Simulation summary

triclinic Re3Se4F (P-1, No. 2) / hybrid DFT (HSE06) / calculated least direct gap: 2.05 eV / calculated band gap with spin-orbit coupling: 1.75 eV
rhombohedral intermetallic TiMn2 (R-3m, No. 166) / PBEsol+DMFT at 600 K with a fixed double counting / magnetic ions' share of the states at the poorer edge of the gap by DMFT, taken as 0 if there is no gap or a wide band sets it: 0.00 %
tetragonal Hf3O4H4 (I4/mmm, No. 139) / hybrid DFT (HSE06) / calculated band gap: 0.09 eV
trigonal lanthanum hafnium oxide (LaHfO) (P3, No. 143) / DFT (r2SCAN) / net moment: 0.00 μB/atom
rhombohedral Fe3(PO4)(OH)6·3H2O (R3m, No. 160) / HSE06+D3 (remark: the magnetic order is undecided) / largest atomic moment: 4.06 μB / magnetisation: 0.23 T / lead of parallel spins over the best other order: -79 meV per magnetic atom
tetragonal lanthanum manganese nitride (La3Mn2N6) (I4/mmm, No. 139) / DFT (r2SCAN) / magnetisation μ0M in r2SCAN: 0.00 T
orthorhombic cesium dibromoiodate(I) (Pnma, No. 62), (011) slab / r2SCAN+rVV10 / surface energy: 0.19 J/m2
tetragonal barium magnesium telluride (BaMg2Te3) (P-4m2, No. 115) / DFT (r2SCAN) / volume: 35.0 Å³/atom